| Formula | Symmetry | Case | Method | Cell volume per atom [Å3/atom] |
|---|---|---|---|---|
| Ag4HClBr2 | P2/m | - | LDA | 18 |
| In2GaBSb2P2 | Pmm2 | - | HSE | 24 |
| FeIr2Rh | I-4m2, no. 119 | 2 GPa | HSE | 14 |
| TaNbCu3Al3 | P4mm, no. 99 | - | GGA-PBEsol | 14 |